Simulation summary

Formula  Space group  Case  Functional  Remark  Result
AlAgAu$_{2}$  P4/mmm  -  GGA-PBEsol  doubtful  avg. Fermi velocity v$_{F}$ 9.779 10⁵ m/s
AlIrF$_{6}$  R-3  -  DFT-LDA  doubtful: it includes the strain energy of another functional's geometry  heat of formation -2.57 eV/atom
Mo$_{4}$W$_{3}$Ta  Pmmm  Re substituting for Mo (next to 8 W), 1 of 16 replaced  r²SCAN  -  unit-cell edge length a 3.169 angstrom; unit-cell edge length b 4.487 angstrom; lattice parameter c 8.970 angstrom; mean distance between the dopant and its 8 nearest neighbours 2.740 angstrom; change in average atomic volume -0.151 %
Al$_{2}$CaSe$_{4}$(100)  I422  slab thickness = 14.9 Å  WC  -  CBM depth below vacuum 3.44 eV
Sn$_{3}$AuBa$_{2}$  Fmmm  Sb substituting for Sn (site 1 of 2), 1 of 12 replaced  GGA-PBEsol  -  energy of substitution -0.14 eV
ilmenite-type SnCdO$_{3}$  -  Cr substituting for Sn, 1 of 8 replaced  DD-r²SCANH  -  calculated E$_{gap}$ (HOMO-LUMO) 2.606 eV; M$_{tot}$ per cell 2 μB; highest spin magnetic moment among all atomic sites 2.165 μB
Ag3GaAl2  Pmmn  -  HSE  -  DOS within ~0.4 eV of E$_{F}$ 0.202 states/eV per atom
Al$_{3}$Cr  -  thin (0001)-oriented layer, ~9 Å thick, outermost Al replaced by In  PBEsol+DMFT  -  largest paramagnetic-state d-shell local moment at long times 2.939 μB; largest instantaneous d-electron local moment 3.324 μB
ordered Ga$_{0.75}$Al$_{0.25}$P  I2$_{1}$2$_{1}$2$_{1}$  neutral antisite Ga on the Al sublattice, 32 atoms per supercell, pure elements as reference  GGA-PBEsol  -  formation enthalpy 0.33 eV
TiW$_{3}$Ta$_{2}$C$_{6}$  P4mm  Sn substituting for Ta (site 2 of 2), 1 of 8 replaced  GGA-PBEsol  -  energy of substitution 5.54 eV
ordered In$_{0.2}$Ga$_{0.8}$N  Imm2  O substituting for N (next to 2 Ga and 2 In), 1 of 15 replaced  GGA-PBEsol  -  energy of substitution -1.58 eV
Y$_{5}$Si$_{3}$  Fmmm  Ga substituting for Si (10-fold site), 1 of 12 replaced  GGA-PBEsol  -  DOS within ~0.4 eV of E$_{F}$ 1.079 states/eV per atom